{"compound": "V₅O₁₂", "space_group": "C2", "method": "r2SCAN+U", "bulk elastic modulus [GPa]": 116}
{"compound": "NaBi3Se5", "space_group": "C2/m", "method": "r2SCAN+rVV10", "bulk elastic modulus [GPa]": 38}